Computed values

thermal ALD of Ir on Ir(111) using Ir(CH₂CHCH₂)(CO)₃ and (CH₃)₃CNH₂, doses: 10 Pa for 2 s then 100 Pa for 10 s, with 5 s purges; a mean-field microkinetic model on rev-vdW-DF2 (worse than guessing on published processes) (remark: this model missed its lab check; the model has no sink for the precursor's carbon, so any that stays limits growth; no growth of Ir, with solid C favoured; that may be false, as this functional puts deposition too far uphill; a gap in growth may be false, as a full layer can jam in the model); net Ir atom uptake per ALD cycle at 200 °C: 0.087 atoms/nm²
Mn at the coincidence interface of Ru(0001) with two sheets of graphene, one solute atom per 0.82 nm², matched at 13:16 surface cells, rotated by 13.9°, graphene strained by -1% and -1%; r2SCAN+rVV10 (remark: not checked against measurements; an idealized interface, with no sites tried inside the graphene); free-surface segregation energy from a substitutional site in bulk Ru (negative if bound) (solute on the graphene fracture surface): 3.06 eV